Calculated properties

Compound, Symmetry, System, Functional, Result
Y2VCo2, Immm, -, r2SCAN meta-GGA, electronic density of states near the Fermi level (within about 0.2 eV) 1.116 states/eV per atom
Ta3Al4, Immm, -, MS-PBEl, electronic density of states near the Fermi level (within about 0.2 eV) 0.508 states/eV per atom
ZrTi2GeO8, Cm, pressure: 10 GPa, r2SCAN meta-GGA, longest O–X distance (X = first-shell neighbor) 2.428 angstrom; volumetric strain -4.657 %
Ti3ZrS3Se5, Cm, -, r2SCAN+D3(BJ), density ρ 4.617 g/cm³; mean nearest-neighbour distance 2.491 angstrom; lattice parameter along the a axis 24.57 angstrom; cell length b 3.561 angstrom; length of lattice vector c 6.161 angstrom; angle between the a and c axes of the conventional cell 104.4 degrees